First-principles data

Task: estimate the r2SCAN result for β-Cu2P2O7 [C2/m].
Answer: onset voltage of reduction relative to lithium 3.41 V and specific capacity for the first step of reduction by lithium 178 mAh/g